DFT results

interstitial F near the a-HfO₂/a-InGaZn₄O₇ interface, 1.9 Å into the amorphous InGaZn4O7 from interface 1, bonded to 2 Zn at charge -1 | HISS (remark: one site in one model; shallow levels aren't counted; includes a wider rearrangement of the stack; the defect moves or rebonds away from this site) | stable charge state q for any E_F in the a-InGaZn₄O₇ gap: -1 e
interstitial C near the a-Al₂O₃/a-InGaZn₄O₇ interface, 5.5 Å into the amorphous Al2O3 from interface 2, bonded to 1 Al + 2 O at charge +2 | hybrid DFT (HSE06) (remark: one site in one model; shallow levels aren't counted) | stable charge state q for any E_F in the a-InGaZn₄O₇ gap: 2 e